Calculated properties

tantalum niobium sulfide TaNb3S8 (Imm2), P = 4.5 GPa; rev-vdW-DF2; mean atomic volume 17.5 Å3/atom
V15Fe (Cmmm); DFT (PBEsol); mean atomic volume 12.7 Å3/atom